Formula	Space group	Theory	Density [g/cm³]	Energy above competing phases [meV/atom]	Cohesive energy [eV/atom]	States at Fermi level [per eV per atom]
Ni5In	P6/mmm	r²SCAN	8.94	138	4.21	0.88